With hybrid DFT (HSE06), we obtain for Nb<sub>3</sub>VO<sub>10</sub> [P1] (remark: doubtful: the cell and its end members may not have kept one structure) an enthalpy of mixing ΔH<sub>mix</sub> from the C2/m end members Nb<sub>2</sub>O<sub>5</sub> and V<sub>2</sub>O<sub>5</sub> of 25.44 meV atom⁻¹.